Calculated properties

1. Cu2MoO4 (R-3, No. 148), (01-12) slab: r²SCAN+U+rVV10 surface energy 0.52 J m-2
2. MoF3 (Pm-3m), (210) surface: r²SCAN+U (remark: may be polar) surface energy 1.06 J m-2
3. YCoSi (P63/mmc, No. 194), (10-13) slab: DFT-r2SCAN surface energy 1.49 J m-2
4. LiSi2N3 (Cc, No. 9), (111) slab: DFT-r2SCAN (remark: may be polar) surface energy 2.46 J m-2
5. Na2Li2AgCl5 (Immm, No. 71), (010) slab: DFT-r2SCAN surface energy 0.19 J m-2
6. PdPb2Se (R-3m, No. 166), (10-14) slab: r²SCAN+rVV10 surface energy 0.53 J m-2
7. LaCoSi2 (Cmcm, No. 63), (101) slab: DFT-r2SCAN surface energy 1.31 J m-2
8. Li6NI3 (Fm-3m, No. 225), (110) slab: DFT-r2SCAN (remark: perhaps lowered by a distortion) surface energy 0.17 J m-2
9. Pt3AlO2 (P-3m1), (01-12) surface: DFT-r2SCAN surface energy 1.54 J m-2
10. Fe2GeO5 (P42/mbc, No. 135), (112) slab: DFT-r2SCAN surface energy 1.06 J m-2
11. KBiTc2O6 (Pmn21, No. 31), (100) slab: r²SCAN+rVV10 surface energy 1.19 J m-2
12. Li2La2Ge3 (Cmcm, No. 63), (011) slab: DFT-r2SCAN surface energy 0.97 J m-2
13. Mo4Ni3Si5 (Amm2, No. 38), (013) slab, NSP calculation: DFT-r2SCAN surface energy 1.81 J m-2
14. InRhF6 (R-3, No. 148), (2-1-13) slab: DFT-r2SCAN surface energy 0.97 J m-2
15. AgCu7Ir8Re8S32 (I-42m, No. 121), (110) slab: DFT-r2SCAN (remark: may be polar) surface energy 1.10 J m-2
16. Ca2AuRuO6 (Imma), (001) surface: DFT-r2SCAN surface energy 1.32 J m-2
17. LiAlH4 (P21/c, No. 14), (10-1) slab: DFT-r2SCAN surface energy 0.50 J m-2
18. NiAs-type MnTe, (11-22) slab: r²SCAN+rVV10 (remark: may be polar) surface energy 0.89 J m-2
19. Be2Sc2CO3 (P21), (101) surface: DFT-r2SCAN (remark: may be polar) surface energy 1.42 J m-2
20. SmMn2InSi2O10 (C2, No. 5), (100) slab: DFT-r2SCAN surface energy 0.73 J m-2
21. Mg2ZnTe3 (Cmc21, No. 36), (310) slab: DFT-r2SCAN surface energy 0.32 J m-2
22. CaMnO3 (Cmcm, No. 63), (131) slab: DFT-r2SCAN surface energy 1.26 J m-2
23. Cs3BaInSn3 (C2/c), (001) surface: DFT-r2SCAN surface energy 0.17 J m-2
24. TiSi7C8 (P3m1, No. 156), (10-10) slab: DFT-r2SCAN surface energy 2.33 J m-2
25. Fe2Se3 (Pmmn, No. 59), (001) slab: DFT-r2SCAN surface energy 0.05 J m-2
26. TaMnFe3Ge (P63mc, No. 186), (10-13) slab: r²SCAN+rVV10 surface energy 2.77 J m-2
27. Y3CuTe5 (Pbam, No. 55), (010) slab: DFT-r2SCAN surface energy 0.22 J m-2
28. Fe3Si4B (I4/mcm), (112) surface: DFT-r2SCAN surface energy 1.20 J m-2
29. YCo2Cu3 (Pmma, No. 51), (001) slab: DFT-r2SCAN surface energy 1.61 J m-2
30. In3SnGeSbAs2 (R3m, No. 160), (11-23) slab: DFT-r2SCAN surface energy 0.66 J m-2
31. LuRu2Sn (Fm-3m, No. 225), (210) slab: DFT-r2SCAN surface energy 1.82 J m-2
32. Sc2Nb3Mn9Al (Imma, No. 74), (101) slab: DFT-PBEsol surface energy 2.87 J m-2